KLiTiS3 (space group C2/c) | r2SCAN | calculated bandgap energy 1.32 eV
K2CS3 (space group C2/m) | HSE06 | calculated bandgap energy 2.35 eV
Hf2NiAs2 (space group P6_3/mmc) | r2SCAN | calculated bandgap energy 0.00 eV
Mg2HfO4 (space group Imma) | an optimally tuned hybrid with spin-orbit coupling | calculated bandgap energy 7.34 eV